Calculated properties

[HSE06 on r2SCAN+rVV10 geometries] 6-layer stack of BN in Ab Bc Ab Bc Ca Ab stacking, stacking order: bottom → top, anions: uppercase (remark: not checked against measurements): contribution of layer 5 from the bottom to the conduction band minimum = 39 %, contribution of layer 6 from the bottom to the conduction band minimum = 29 %
[HSE06 on r2SCAN+rVV10 geometries] few-layer WS2 (N = 6) with AbA BcB AbA CaC BcB CaC stacking, stacking order: bottom → top, anions: uppercase (remark: not checked against measurements): contribution of layer 5 from the bottom to the conduction band minimum = 100 %, contribution of layer 6 from the bottom to the conduction band minimum = 0.00 %